Calculated properties

Compound; Symmetry; Case; Method; Remark; Result
NaCsGeF6; F-43m; -; PBEsol; -; "density 3.726 g/cm³; mean distance to the nearest neighbour 2.023 Å; lattice constant a 8.484 Å; mean distance from the Cs site to its 12 nearest neighbours 3.014 Å"
FeNiSi2O6; R-3; -; LDA; doubtful; "density of states within about 0.2 eV of the Fermi level 0.856 states/eV per atom; spin polarisation near the Fermi level -45.28 %; largest spin moment on one atom 3.427 μB"
AuNiPdSn; P3m1; -; SevenNet-l3i5 (machine-learned potential); -; "shear modulus (Hill average) 10.63 GPa; Young's modulus (Hill average) 30.75 GPa; elastic constant C11 102.8 GPa; elastic constant C12 88.96 GPa; elastic constant C13 78.57 GPa; elastic constant C33 174.7 GPa"
TeMoO6; P4mm; -; r²SCAN; -; electron effective mass 0.36 electron masses
Zr2AgCu3; P3m1; -; SevenNet-0 (machine-learned potential); -; lowest optical phonon at the zone centre (negative if imaginary) 45.07 cm⁻¹
MoHfP2; P-3m1; [11-20] axis strained by +3.6%, remaining dimensions unchanged; PET-OMat-S (machine-learned potential); -; "energy relative to the unstrained cell 13.50 meV/atom; uniaxial stress, positive in tension 7.246 GPa"
Mo6Al7; R-3m; -; PBEsol; -; volume 14.7 Å³ per atom
MnNi3O4; P2/m; -1% (001) biaxial strain; PBEsol; doubtful: differences from other cells or methods may come from unequal k-meshes, smearings or other settings; largest spin moment on one atom 3.666 μB
FeCoPtNi; Pmmm; uniaxial strain ∥ [001]: +0.8%; EAM (force field); -; "energy relative to the unstrained cell 0.174 meV/atom; uniaxial stress, positive in tension 0.603 GPa"
Na3Ag2F5; Immm; -; PBE; -; volume 14.3 Å³ per atom
In3GaO6; R3; +2% (0001) biaxial strain; PBE0@PBE; -; computed band gap 3.06 eV
WReS4; -; 2D form; PBEsol; -; work function 4.36 eV